Crystal; Space group; Case; Theory; Remark; Result; measured
willemite-II Si3N4; -; V_Si×, cell size N_atoms = 28; TPSS; -; "net magnetic moment of the simulation cell (spin only) 4 Bohr magnetons; largest local spin magnetic moment μ_spin 0.468 Bohr magnetons"; -
Ga2BAs3(100) surface; Imm2, orthorhombic; 5.7 Å thick; revPBE+D3(BJ); doubtful: it includes the strain energy of another functional's geometry; specific surface energy 1.05 J/m²; -
Al2In2GaP5 (aluminum indium gallium phosphide); Pm, monoclinic; Al_P× (site 6 of 10), supercell size: 40 atoms, reference: pure elements; DFT-r2SCAN; doubtful: it includes the strain energy of another functional's geometry; E_f 3.61 eV; -
TaMoS4 (tantalum molybdenum sulfide); P-6m2, hexagonal; Mo_Ta×, supercell size: 24 atoms, reference: pure elements; DFT (LDA); doubtful: it includes the strain energy of another functional's geometry; E_f 0.37 eV; -
MgO; Fm-3m; Cl substituting for O, 1 in 16; DFT-PBEsol; -; "cell length a 4.317 Å; average distance from the impurity site to the 6 nearest atoms 2.358 Å; relative change in volume per atom 7.843 %"; -
TiMoCo intermetallic; Ima2, orthorhombic; (010) surface plane, 5.8 Å thick; DFT-r2SCAN; -; near-Fermi-level density of states (DOS, window half-width ≈ 0.2 eV) 1.362 states/eV per atom; -
InGaS2 (indium gallium sulfide); -; 2D slab; DFT-PBE; -; computed band gap 1.98 eV; -
In3Ga3Se5Te; Cm, monoclinic; 2D slab, 1L nanosheet; PBE0@PBE; -; computed band gap 3.05 eV; -
CoCuAl2 intermetallic; P4/mmm, tetragonal; (110) surface plane, 4.0 Å thick; PW91; -; vacuum work function 4.53 eV; -
BaPbSr2Hf4O12; I4/mmm, tetragonal; -; MACE-MPA-0 (machine-learned potential); doubtful: the cell and its end members may not have kept one structure; mixing energy relative to BaSrHf2O6 and PbSrHf2O6 in the P4/mmm structure -2.656 meV per atom; -
WSn2 intermetallic; P6222, hexagonal; (0001) surface plane, 12.5 Å thick; SCAN; doubtful: it includes the strain energy of another functional's geometry; specific surface energy 0.93 J/m²; -
MoGe2; Pnma; (001) surface, 17.1 Å film; DFT-PBEsol; -; vacuum work function 4.00 eV; -
LuNi2B2C(100) surface; I4/mmm, tetragonal; 6.9 Å thick; DFT-PBE; -; near-Fermi-level density of states (DOS, window half-width ≈ 0.2 eV) 0.509 states/eV per atom; -
Ga5P3As2; R3m; -; PET-MAD-S 1.6 (machine-learned potential); -; bulk elastic modulus 72 GPa; -
K4SnI6; Pbam; -; DFT-PBE; doubtful: it includes the strain energy of another functional's geometry; E_f -1.31 eV/atom; -
Ru2CoNi3Al6 intermetallic; Cmmm, orthorhombic; -; r2SCAN+rVV10; -; E_f -0.68 eV/atom; -
In2Ga3P5; Cm; (010) surface, 6.0 Å film; PET-MAD-S 1.6 (machine-learned potential); -; specific surface energy 0.83 J/m²; -
rhombohedral ZnIn2S4; R3m, rhombohedral; 2D slab, 1L nanosheet; r2SCAN+D3(BJ); doubtful; vacuum work function 4.05 eV; -
Ge3HfSi2N8; C2; -; DFT (LDA); -; E_f -0.88 eV/atom; -
Mg2ZnCd3O6 (magnesium zinc cadmium oxide); Cm, monoclinic; -; DFT-r2SCAN; -; "max. Γ phonon freq. (computed cell) 588.1 cm⁻¹; mixing energy relative to MgZn2O3 and MgCd2O3 in the P3m1 structure 8.830 meV per atom"; -
WMo3S8 (tungsten molybdenum sulfide); P-6m2, hexagonal; V_W×, cell size N_atoms = 48; PBE+D3(BJ); -; "mean outward displacement of first-shell atoms from the defect site -0.003 Å; max. displacement of host atoms 0.077 Å"; -
KTl2Bi intermetallic; Fm-3m, cubic; (110) surface plane, 5.8 Å thick; DFT-PBE; -; "nearest-neighbor distance averaged over all atoms 3.467 Å; geometric slab thickness excluding atomic radii 3.746 Å; shortest interatomic distance 3.371 Å"; -
Ba2PbTiO6 (barium lead titanium oxide); Cm, monoclinic; -; DFT-HSE06; -; "computed largest Eg near the Fermi energy 2.005 eV; computed E_LUMO − E_HOMO 2.005 eV"; -
In2AlNSb2(11-20) surface; P3m1, trigonal; 4.1 Å thick; DFT-PBEsol; -; specific surface energy 0.21 J/m²; -
Ta2NbN3 (tantalum niobium nitride); Pmc21, orthorhombic; V_Nb×, cell size N_atoms = 24; optB88-vdW; -; near-Fermi-level density of states (DOS, window half-width ≈ 0.4 eV) 0.249 states/eV per atom; -
CaF2-type NiSi2(110) surface; -; 7.6 Å thick; DFT-PBE; doubtful: it includes the strain energy of another functional's geometry; specific surface energy 1.14 J/m²; -
Ag; Fm-3m; (111) surface, 4.8 Å film; DFT-PBE; -; specific surface energy 0.73 J/m²; Ag (Fm-3m): mean surface energy 1.12 J/m² (solid at melting point)
Li4TaBiNbVO12; R3, rhombohedral; -; PW91; -; mh* (harmonic average over directions) 1.946 m0; -
InGaPAs(11-20) surface; P3m1, trigonal; 6.2 Å thick; PBE+D3; doubtful: it includes the strain energy of another functional's geometry; specific surface energy 0.71 J/m²; -
HfZrTi2O8 (hafnium zirconium titanium oxide); Pmmm, orthorhombic; -; DFT-PBE; doubtful: the cell and its end members may not have kept one structure; mixing energy relative to HfTiO4 and ZrTiO4 in the Pmmm structure 0.175 meV per atom; -
Sb2S3; Pnma, orthorhombic; P_S (2-fold site), dopant: P, 4.17%; PBE+D3(BJ); -; "net magnetic moment of the simulation cell (spin only) 0.998 Bohr magnetons; largest local spin magnetic moment μ_spin 0.221 Bohr magnetons"; -
Al2PAs; R3m, rhombohedral; -; PBE+D3(BJ); -; frequency of the lowest Γ-point optical mode (negative values denote imaginary frequencies) 88.56 cm⁻¹; -